DFT results

DFT-r2SCAN run on Zr3Ru (Immm, no. 71) finished: real dielectric function ε1(633 nm) = -1.1, optical dielectric constant (imaginary part, 633 nm) = 27
r2SCAN+rVV10 run on YSc2Te4 (C2/m, no. 12) finished: real dielectric function ε1(633 nm) = 9.9, optical dielectric constant (imaginary part, 633 nm) = 3.8